PBEsol + Landauer transport predicts that O interstitial at the asymmetric Σ75 (3 -4 0)/(2 -11 10) grain boundary in bcc Mo (52.2°) (rank 88 among 142 sites, lowest MLIP energy first, solute density 0.67 nm⁻²) (remark: the same calculation in r2SCAN missed its lab check on pure metals' clean boundaries) has a ΔRA relative to the clean boundary of 0.038 fΩ m², a resistance–area product (RA) of 0.944 fΩ m², an electron reflection coefficient R (mean), (3 -4 0) side incidence of 53.8 %, an electron reflection coefficient R (mean), (2 -11 10) side incidence of 53.1 % and a Landauer–Büttiker conductance per unit area of 0.5662 ×10¹⁵ S/m².
r²SCAN + Landauer transport predicts that interstitial F at the (10 -6 -4 1)/(8 -6 -2 -9) asymmetric grain boundary (70°) of hcp Ru (rank 11 among 79 sites, lowest MLIP energy first, solute density 0.99 nm⁻²) (remark: this method missed its lab check on pure metals' clean boundaries) has a ΔRA relative to the clean boundary of 0.096 fΩ m², a resistance–area product (RA) of 0.855 fΩ m², an electron reflection coefficient R (mean), (10 -6 -4 1) side incidence of 54.7 %, an electron reflection coefficient R (mean), (8 -6 -2 -9) side incidence of 60.2 % and a Landauer–Büttiker conductance per unit area of 0.6716 ×10¹⁵ S/m².